DFT results

At the r²SCAN+rVV10 level, K2PdAs2 in Cmcm (remark: without LO-TO splitting) shows an ω_max(Γ) of 287 cm-1. According to r2SCAN, brownmillerite GaScSr₂O₅ (remark: without LO-TO splitting) has an ω_max(Γ) of 738 cm-1. At the r2SCAN level, Ta₂SnZn₂O₈ in C2/c (remark: has imaginary modes; without LO-TO splitting) shows an ω_max(Γ) of 785 cm-1. At the r²SCAN+rVV10 level, Ag2ZnGeTe4 in I-4 (remark: without LO-TO splitting) shows an ω_max(Γ) of 218 cm-1. According to r2SCAN, NiAs-type MnSe (remark: without LO-TO splitting) has an ω_max(Γ) of 217 cm-1. According to r2SCAN, CrAlS₃ in Pnma (remark: without LO-TO splitting) has an ω_max(Γ) of 509 cm-1. At the r²SCAN+U level, MnLi₂O₂ in P-3m1 (remark: without LO-TO splitting) shows an ω_max(Γ) of 587 cm-1. According to r2SCAN, SrPtTeO6 in P312 (remark: without LO-TO splitting) has an ω_max(Γ) of 676 cm-1.